Task: estimate the PBEsol result for CoOsF6(11-20) surface (R-3) (7.8 Å thick film).
Answer: surface energy σ 0.9 J/m^2

Q: What does r2SCAN give for the (110) surface of Li2CdSb (Fm-3m) (7.1 Å film)?
A: The surface energy σ is 0.5 J/m^2.

Task: estimate the PET-OMat-S (machine-learned potential) result for CoPS(010) surface (Pmn2_1) (17.5 Å thick film).
Answer: surface energy σ 1.3 J/m^2

Task: estimate the HSE06 result for SnTaO3(100) surface (C2) (10.3 Å thick film) (remark: doubtful: it includes the strain energy of another functional's geometry).
Answer: surface energy σ 0.6 J/m^2

Q: What does LDA give for Y3ZnGa2(10-10) surface (P-3m1) (8.6 Å thick film) (remark: doubtful: it includes the strain energy of another functional's geometry)?
A: The surface energy σ is 1.3 J/m^2.

Q: What does r²SCAN+SOC give for the (001) surface of ZrTiN (C2/m) (4.9 Å film) (remark: doubtful: it includes the strain energy of another functional's geometry)?
A: The surface energy σ is 1.9 J/m^2.

Task: estimate the HSE06 result for TaRuCoZn(110) surface (F-43m) (16.9 Å thick film) (remark: doubtful: it includes the strain energy of another functional's geometry).
Answer: surface energy σ 2.9 J/m^2

Task: estimate the r2SCAN result for Ru2PtCuAl2(110) surface (P4/mmm) (8.5 Å thick film).
Answer: surface energy σ 1.9 J/m^2

Task: estimate the PBEsol result for Zr4ZnSb(101) surface (P4/mcc) (4.3 Å thick film).
Answer: surface energy σ 1.5 J/m^2

Q: What does HSE06 give for ordered CdS0.4Se0.2Te0.4(010) surface (Cm) (8.7 Å thick film)?
A: The surface energy σ is 0.3 J/m^2.

Q: What does BEEF-vdW give for Ti4Rh5Al(110) surface (P4/mmm) (8.2 Å thick film) (remark: doubtful: it includes the strain energy of another functional's geometry)?
A: The surface energy σ is 2.0 J/m^2.

Task: estimate the PBEsol result for Co4Pd(11-20) surface (R-3m) (7.6 Å thick film).
Answer: surface energy σ 2.4 J/m^2

Task: estimate the AM05 result for TiNi3(100) surface (I4/mmm) (7.1 Å thick film) (remark: doubtful: it includes the strain energy of another functional's geometry).
Answer: surface energy σ 3.0 J/m^2

Q: What does r2SCAN give for MgSiO3 post-perovskite(110) surface (Cmcm) (5.2 Å thick film)?
A: The surface energy σ is 1.1 J/m^2.

Q: What does r2SCAN give for Ba2CuN2(100) surface (I4/mmm) (4.0 Å thick film)?
A: The surface energy σ is 0.6 J/m^2.

Q: What does PBEsol give for Mn2Al3Si2(010) surface (Cm) (4.5 Å thick film) (remark: doubtful: the cells may differ in a second way, such as a distortion that only some of them made, so their differences needn't come from the stated change)?
A: The surface energy σ is 2.0 J/m^2.

Task: estimate the PBEsol result for the (11-20) surface plane of karelianite (V2O3) (7.2 Å thick film) (remark: doubtful).
Answer: surface energy σ 1.5 J/m^2

Q: What does HSE06 give for Rb2ReI6(111) surface (Fm-3m) (13.0 Å thick film) (remark: not the ground state)?
A: The surface energy σ is 0.0 J/m^2.

Q: What does HSE06 give for the (010) surface of WVO4 (Pmn21) (9.4 Å film) (remark: doubtful: it includes the strain energy of another functional's geometry)?
A: The surface energy σ is 0.9 J/m^2.

Task: estimate the HISS result for RuIrCo3(010) surface (Imm2) (5.3 Å thick film) (remark: doubtful: it includes the strain energy of another functional's geometry).
Answer: surface energy σ 1.4 J/m^2

Task: estimate the HSE06 result for YSc4Hf(010) surface (Amm2) (9.8 Å thick film) (remark: doubtful: it includes the strain energy of another functional's geometry).
Answer: surface energy σ 1.2 J/m^2

Task: estimate the r2SCAN result for LiTl2GaF6(11-20) surface (P-3m1) (5.9 Å thick film).
Answer: surface energy σ 0.1 J/m^2

Q: What does r²SCAN+SOC give for RbHgBiBr6(11-20) surface (P312) (14.6 Å thick film) (remark: doubtful: it includes the strain energy of another functional's geometry)?
A: The surface energy σ is 0.1 J/m^2.

Task: estimate the OFR2 result for the (001) surface of NbRh (P2/m) (11.3 Å film) (remark: doubtful: it includes the strain energy of another functional's geometry).
Answer: surface energy σ 2.3 J/m^2

Task: estimate the r²SCAN+SOC result for the (10-11) surface of La4Zn2In (R-3m) (8.9 Å film).
Answer: surface energy σ 0.8 J/m^2

Q: What does r2SCAN give for Co3NiCu3(100) surface (I4mm) (5.0 Å thick film)?
A: The surface energy σ is 2.1 J/m^2.

Task: estimate the optPBE-vdW result for NaGdSe2(11-20) surface (R-3m) (8.3 Å thick film) (remark: doubtful: it includes the strain energy of another functional's geometry).
Answer: surface energy σ 0.8 J/m^2

Task: estimate the SCAN+rVV10 result for Sr5MgIn4(110) surface (P4/mmm) (5.7 Å thick film) (remark: doubtful: it includes the strain energy of another functional's geometry).
Answer: surface energy σ 0.7 J/m^2

Task: estimate the PET-OMat-S (machine-learned potential) result for K2NaScF6(100) surface (I4/m) (11.9 Å thick film).
Answer: surface energy σ 0.5 J/m^2

Task: estimate the r²SCAN+rVV10 result for Pt3In(0001) surface (P6_3/mmc) (11.5 Å thick film).
Answer: surface energy σ 1.8 J/m^2

Q: What does PBEsol give for MgPd2Ga(110) surface (Fm-3m) (6.5 Å thick film)?
A: The surface energy σ is 1.2 J/m^2.

Q: What does r²SCAN+SOC give for ordered In0.2Ga0.4Al0.4P(010) surface (Cm) (3.9 Å thick film) (remark: doubtful: it includes the strain energy of another functional's geometry)?
A: The surface energy σ is 0.7 J/m^2.